DFT results

Within r2SCAN, Mg2Zr3Au3 [P63/mcm] is found to have a states at the Fermi level per eV per atom of its element (Zr 4d) of 0.82 and a states at the Fermi level per eV per atom of its element (Au 5d) of 0.086. Nb2TiC2 [#15] was studied in r2SCAN, where its permittivity at 633 nm (ε1) equals 0.73 and its permittivity at 633 nm (ε2) equals 21. Within r2SCAN, GaY3O [#63] is found to have an electrons per atom (filled shells, Y 4d) of 1.9, a band centre from the Fermi level (filled shells, Y 4d) of -1.94 eV, an electrons per atom (filled shells, Ga 4s) of 1.2, a band centre from the Fermi level (filled shells, Ga 4s) of -6.21 eV, an electrons per atom (filled shells, Ga 4p) of 2.5 and a band centre from the Fermi level (filled shells, Ga 4p) of -1.64 eV. rhodium vanadate (RhVO4) [#30] was studied in r2SCAN, where its gap slope with pressure equals -15.5 meV/GPa, its calculated gap slope with log volume equals 3.26 eV, its calculated least direct gap slope with log volume equals 1.68 eV and its hydrostatic bulk modulus equals 211 GPa. Within r2SCAN, Ba3Si6O12N2 [#147] is found to have a bulk over shear modulus of 1.64, a longitudinal sound speed of 5.81 km/s, a transverse sound speed of 3.37 km/s, a mean sound speed of 3.74 km/s, a Debye temperature of 464 K and a minimum lattice thermal conductivity of 1.2 W/(m K). Within r2SCAN+rVV10, C8H7BF3K [#29] is found to have a quadrupole coupling size (B) of 1.79 MHz and a highest NQR line (B) of 0.896 MHz. Within r2SCAN, RhZr4C2 [#63] is found to have a field gradient Vzz (Rh) of -14.8 ×10²¹ V/m², a field gradient's asymmetry (Rh) of 0.38, a field gradient Vzz (C) of 0.26 ×10²¹ V/m² and a field gradient's asymmetry (C) of 0.48. SnGa2Ir2RhY3 [#38] was studied in r2SCAN, where its energy of formation equals -0.91 eV per atom. Within r2SCAN, chromium germanium carbide MAX phase is found to have a states at the Fermi level of 0.71 per eV per atom. Within r2SCAN+SOC, CaGaO(BO3) [Ccc2] is found to have a valence spin splitting of 0.00 meV and a conduction spin splitting of 0.00 meV. Within r2SCAN, Co2RuIr [I-4m2] is found to have a plasma frequency of 5.48 eV, a rms Fermi velocity of 3.56 ×10⁵ m/s, a resistivity times mean free path of 6.56 ×10⁻¹⁶ Ω m², a lowest plasma frequency of 5.12 eV, a highest plasma frequency of 5.65 eV and a resistivity times mean free path along best axis of 6.13 ×10⁻¹⁶ Ω m². Within r2SCAN, AlCo2ZrY [#44] is found to have an energy of formation of -0.29 eV per atom. Within r2SCAN+U, PuPbF6 [#166] is found to have a magnetisation of 0.24 T. Na2RbPSe4 [#114] was studied in r2SCAN+rVV10, where its hole mass (in the ab plane) equals 2.1 m_e and its hole mass (along c) equals 1.8 m_e. Mo2Ti4Si3C3 [#15] was studied in r2SCAN, where its electrons per atom (filled shells, C 2p) equals 3.2 and its band centre from the Fermi level (filled shells, C 2p) equals -4.40 eV. Zn2Mg3Sr [#191] was studied in r2SCAN, where its unscreened plasma energy of free electrons equals 4.66 eV, its least unscreened plasma energy over polarisations equals 4.32 eV, its lowest plasmon equals 10.78 eV, its plasmonic quality −ε1/ε2 at 633 nm equals 1.6, its sunlight absorbed by an opaque piece equals 23 % and its daylight through a 10 nm film equals 33 %.